Calculated properties

[RPBE at r2SCAN's lattice] 4H-SiC (space group P63mc), S on Si's site, 4H polytype, charge -2, C1 symmetry, atom: the defect's S, with 2 C as neighbours: Einstein wavenumber ν̃_E in the stiffest direction with the remaining atoms held fixed = 344 cm^-1
[HSE06 on r2SCAN geometries] amorphous In-Ga-Zn-O (In:Ga:Zn = 5:1:3), O atom (bonded to 2 In and 1 Zn; to 2 In and 2 Zn without the defect; 1.32 Å from the defect) at interstitial H (charge -1; as a hydroxyl; nearest metals Ga at 2.3 Å, Zn at 2.4 Å, In at 2.7 Å, Zn at 2.8 Å and In at 2.9 Å) (remark: such values missed their lab check; a learned potential made the glass; it may ionize in a larger cell; metals trap two of the electrons, and in HSE06 such forms are almost never as stable as charge +1; includes a lasting rearrangement of the glass): ¹⁷O NMR quadrupolar coupling parameter C_Q = -3.22 MHz
[r2SCAN meta-GGA] amorphous InGaO_x (In/Ga = 3/1), O atom (bonded to 3 In and 1 Ga; 2.46 Å from the defect) at an O vacancy (charge 0; the missing O was bonded to 2 In and 2 Ga; nearest metals Ga at 1.5 Å, Ga at 1.7 Å, In at 2.5 Å, In at 2.7 Å and In at 3.6 Å) (remark: such values missed their lab check; a learned potential made the glass): ¹⁷O NMR quadrupolar coupling parameter C_Q = -2.15 MHz, electric field gradient asymmetry parameter = 0.63
[r2SCAN+rVV10] hydroxylated bixbyite In2O3(111) with 3.4 bridging OH/nm², reaction O-H* + InMe2(dmp) → O-InMe2* + NMe2Pr (first ligand exchange; dmp = 3-dimethylaminopropyl), 1.78 nm² surface cell (remark: a bond of the adsorbed molecule has already changed): zero-point vibrational contribution to ΔE_ads in the pre-reaction state = -0.02 eV
[HSE06 hybrid DFT] o-HfO2 (space group #29), (F_O + La_Hf) complex, charge +1, spin 1/2, on the O site with 3 Hf at a mean 2.10 Å, about C1 symmetry, nucleus: La with 7 O at 2.29 to 2.97 Å and 1 F at 2.46 Å, part of the defect, 2.31 Å from the atom with the most spin (remark: a lower, rearranged state exists; the electron may be partly the host's own): Voronoi atomic spin population ρ = 0.033 electrons, integrated s spin density inside the atomic PAW sphere = 0.004 electrons, p-orbital spin population in the atom's PAW sphere = 0.019 electrons, integrated d spin density inside the atomic PAW sphere = 0.008 electrons, N_f↑ − N_f↓ in the atom's PAW sphere = 0.005 electrons
[rev-vdW-DF2] MoO2I2(ads) on CO-precovered Mo(110) with a CO areal density of 10.7 × 10^14 cm⁻², surface cell area 1.12 nm² (remark: this method missed its lab check on clean surfaces; the layer rearranges into a higher form than its reference, and a lower one may exist; it may split as it lands): ΔΔE_ads vs. clean surface (positive = weaker binding) = 4.47 eV
[LAK on r2SCAN geometries] amorphous In-Ga oxide (In:Ga = 1:1), Ga atom (bonded to 4 O; 3.51 Å from the defect) at an O vacancy holding two H (charge +2; as one H on metal and a hydroxyl; the missing O was bonded to 3 Ga; nearest metals Ga at 1.9 Å, Ga at 2.0 Å, Ga at 2.4 Å, In at 3.3 Å and Ga at 3.3 Å) (remark: such values missed their lab check; a learned potential made the glass): ⁷¹Ga quadrupolar coupling constant C_Q = 13.2 MHz
[r2SCAN + one-dimensional multiphonon theory with HSE06 coupling] zinc telluride (ZnTe), Ge_Zn center, net spin moment: 0 μB for charge +2, 1 μB for charge +1 (remark: other routes probably dominate; depends on where the coupling is taken; such values missed their lab check badly, and real capture can be far faster): hole capture cross section by direct multiphonon emission at room temperature for the defect in charge state +1 = 1.8e-19 cm²
[detailed balance with unit sticking on RPBE//rev-vdW-DF2] Al(MeCp) adsorbed on Al-terminated D023-ZrAl3(110) (remark: the same calculation in rev-vdW-DF2 missed its lab check on binding energies): desorption rate constant at 200 °C, log10(k/s⁻¹) = 5.5, desorption rate constant at 300 °C, log10(k/s⁻¹) = 7.5, desorption rate constant at 400 °C, log10(k/s⁻¹) = 8.9
[optB88-vdW//rev-vdW-DF2] IrH(CO)4* → Ir(CO)4* + H* on Ir(111) precovered with 5.8 NH/nm², surface cell area 1.03 nm² (remark: the same calculation in rev-vdW-DF2 missed its lab check on clean surfaces' barriers; the layer rearranges into a higher form than its reference, and a lower one may exist; the clean surface's value is doubtful): change in apparent activation energy relative to the clean surface, both measured from the gas phase = 0.59 eV
[HSE06 hybrid DFT] O_i near the a-Al2O3/a-In3GaZn2O8 interface, 2.3 Å from interface 1 on the amorphous Al2O3 side, 2 O neighbours at q = +2, 1 Al, 1 In and 1 Zn neighbours at q = -2 (remark: one site in one model; its depth differs with its charge): total spin magnetization in charge state +2 = 0.00 Bohr magnetons, distance from the O atom to its nearest bonded neighbour, O, charge state +2 = 1.415 angstrom, IAO atomic charge of O for the defect in charge state +2 = 0.01 e
[r2SCAN+rVV10] fluorinated α-Al2O3(0001) with 10.2×10¹⁴ F/cm², ligand transfer F* + BCl3 → Cl* + BFCl2, which hands Cl to a top Al atom (originally bonded to 2 O and 2 F; already with 1 Cl in place of as many F), 1.37 nm² surface cell (remark: the starting surface has a lower form): change in zero-point energy on adsorption, before reaction = 0.02 eV, zero-point contribution to the reaction energy with reactants and products both at infinite separation = 0.01 eV
[PBEsol ΔSCF on HSE06 geometries] SiO2-covered 4H-SiC(1-100), C atom (bonded to 1 H at 1.10 Å and 3 Si at 1.81 to 1.84 Å; bonded to the added H; 0.7 Å into the 4H-SiC from the interface) at interstitial H (charge -1; 1.7 Å into the 4H-SiC from the interface) in a stack (remark: atoms' shifts narrowly missed their lab check; one small model of the interface): ΔBE(C 1s) vs. the interior average of defect-free 4H-SiC = -0.77 eV, C 1s ΔBE (initial-state part, ref. mean BE inside 4H-SiC without the defect) = -1.06 eV, core-hole screening component of the carbon 1s XPS shift from the mean peak position inside the 4H-SiC without the defect = 0.29 eV
[r2SCAN with half a core hole] a-InGaZnO4 model prepared by cooling at 270 K/ps, O atom (of a hydroxyl; neighbours Ga at 1.85 Å (which has 4 O), Zn at 2.00 Å (4 O); H at 0.974 Å; 0.97 Å from the defect) at interstitial H (charge +1; as a hydroxyl; nearest metals Ga at 2.4 Å, Zn at 2.5 Å, Ga at 3.2 Å, Ga at 3.3 Å and In at 3.4 Å) (remark: such values missed their lab check; a learned potential made the glass): oxygen K-edge absorption threshold shift ΔE relative to the same atom in the absence of the defect = 2.95 eV, shift of the intensity-weighted mean energy of the O K-edge absorption vs. the same atom with the defect absent = 1.43 eV
[r2SCAN+rVV10 on rev-vdW-DF2 geometries] bare θ-TaN(0001), ending in Ta, ordered monolayer of the carboxylic acid C9H18O2 (R-COOH → RCOO* + ½ H2, R = octyl) (remark: this kind of calculation missed its lab check; at one density or more, a carboxylate has bent over, and binds through its carbon too): molecular areal density of lowest energy per molecule (candidates 3.84, 4.48 and 5.38) = 3.84 molecules/nm²
[r2SCAN+rVV10] InN (10-10) surface, otherwise clean, reaction NH2* → NH* + H* (decomposition of an adsorbed fragment; the group's H moves to a surface N atom that is three or more bonds from its site, and its N atom bonds to a surface In atom that is two bonds from its site) at two bonded surface atoms (In-NH2 and N-H), 1.61 nm² surface cell (remark: the surface rearranged as it relaxed): ZPE correction to E_a = -0.14 eV, zero-point correction to ΔE_rxn = -0.03 eV
[RPBE on r2SCAN geometries] rhodium silicide (RhSi) (space group #62), Hf diffusion via vacancies, substitutional on the Rh site, paired with a Rh vacancy, b < a < c setting (remark: not checked against measurements; may not be converged with the cell's size): solute–vacancy binding energy (positive = attractive) = 0.36 eV
[PBEsol ΔSCF on r2SCAN+rVV10 geometries] TiN(111) with a complete NH monolayer at the would-be N positions, surface N atom (bonded to 2 H and 3 Ti; donating an H bond to Cl; 0.2 Å above the adsorbate-free surface's top heavy atom) beside reacted HCl (split into Cl (with no bond to the surface) and H (on N)), θ = 1.08 nm⁻² (remark: its lab check passed, but had no case like this; an idealized termination; other products may be lower): N 1s BE (vs. E_F, one-point calibration to experiment) = 397.72 eV, nitrogen 1s core-electron binding energy shift (ΔCEBE) from the same level in the substrate = 0.29 eV
[r2SCAN+rVV10] α-cristobalite SiO2(101) slab with 4.9 single Si–OH groups per square nanometer of surface, reaction O-SiH(NMe2)(OH)* + H2O → O-SiH(OH)2* + HNMe2 (co-reactant's ligand exchange; following O-H* + SiH(NMe2)3 → O-SiH(NMe2)2* + HNMe2 and then O-SiH(NMe2)2* + H2O → O-SiH(NMe2)(OH)* + HNMe2; the grafted Si is bonded to one O of the surface), 1.63 nm² supercell (remark: not checked against measurements; the by-product is still bonded): relative energy of the adsorbed product state before desorption (separated reactants = 0) = -0.31 eV, gaseous product desorption energy = 0.33 eV
[PBEsol ΔSCF on HSE06 geometries] amorphous Al2O3 on amorphous InGa3Zn2O8, added N atom (bonded to 1 H at 1.01 Å and 3 Al at 1.81 to 1.94 Å; 0.8 Å into the amorphous Al2O3 from the interface) at an O vacancy with added NH (charge 0; 0.6 Å into the amorphous Al2O3 from the interface) in a stack (remark: atoms' shifts narrowly missed their lab check; one small model of the interface; includes a wider rearrangement of the stack): core-level N 1s binding energy (on a scale that puts the mean O 1s line of the amorphous Al2O3 at 531 eV, calibrated to one measured line of each element) = 397.24 eV
[HISS] N_O defect near the interface between amorphous HfO2 and the amorphous In2O3 beneath it, distance from interface 1 into the amorphous In2O3: 2.3 Å (remark: one site in one model; a metastable level in HSE06; includes a wider rearrangement of the stack; an unsure charge correction; its depth differs with its charge; the same calculation in HSE06 missed its lab check): +7/+6 CTL referenced to the VBM of amorphous In2O3 = 1.72 eV
[G0W0@ωB97X-D3(BJ)//ωB97X-D3(BJ)] gaseous PdO, name: palladium monoxide (remark: not checked against measurements): binding energy of occupied level 7, counted from the highest, with levels of like energy grouped = 11.6 eV, binding energy of occupied level 8, counted from the highest, with levels of like energy grouped = 11.8 eV, binding energy of occupied level 9, counted from the highest, with levels of like energy grouped = 12.4 eV, binding energy of occupied level 10, counted from the highest, with levels of like energy grouped = 13.5 eV, binding energy of occupied level 11, counted from the highest, with levels of like energy grouped = 25.8 eV, binding energy of occupied level 12, counted from the highest, with levels of like energy grouped = 28.5 eV
[PW6B95-D3(BJ)//ωB97X-D3(BJ)] gas-phase ligand exchange Cu(P(CH3)3)(acac) + Al(CH3)3 → Cu(P(CH3)3)(CH3) + Al(acac)(CH3)2, acac: acetylacetonate (remark: not checked against measurements; a far lower saddle may exist): ΔH‡ (298 K, singlet path, vs. separated reactants) = -43.1 kJ mol⁻¹
[r2SCAN+rVV10] bare GaN(10-10) surface, reaction MoO2Cl2 → MoO2Cl* + Cl* (dissociative adsorption), 0.99 nm² surface cell (remark: this method missed its lab check on barriers; a higher saddle may lie on the way; the saddle covers only a later part of the step; the saddle covers only part of the step; the saddle may be that of another motion): activation energy of the reverse reaction = 0.44 eV